Simulation summary

According to r²SCAN+rVV10, an unsupported 6-cation-layer HfO$_{2}$ ($\bar{1}$11) slab cleaved from the monoclinic P21/c phase (surface loading of 2 H$_{2}$O for every 44 Å² of each face) (remark: not checked against measurements) has a Δd_1,2/d$_{bulk}$ (cation layers counted from the surface, average of both surfaces) of 0.1 %, a Δd_2,3/d$_{bulk}$ (cation layers counted from the surface, average of both surfaces) of 0.2 % and a Δd_3,4/d$_{bulk}$ (cation layers counted from the surface, average of both surfaces) of 0.1 %.